DFT results

[rev-vdW-DF2] Si(001)-(2×1) surface terminated with hydrogen except at the reaction site, band of the umbrella of SiH3 bonded to Si (one mode per cell) at the reacting site after the step Si2H6(g) → Si2H5* + H* (at the two atoms of one dimer (bare Si and bare Si)), in-plane cell area of 2.4 nm² (remark: the product may have lower forms): harmonic wavenumber = 838 cm-1
[r2SCAN+rVV10] α-cristobalite SiO₂(101) surface with 4.9 single silanol groups per nm², band of the bend of OH bonded to Hf and Si (one mode per cell) at the reacting site after the step O-HfCl3* + H2S → O-HfCl2(SH)* + HCl (earlier: HfCl4 binds at O-H and loses Cl as HCl), in-plane cell area of 1.6 nm² (remark: such values missed their lab check in r2SCAN+rVV10; the product may have lower forms): harmonic wavenumber = 1101 cm-1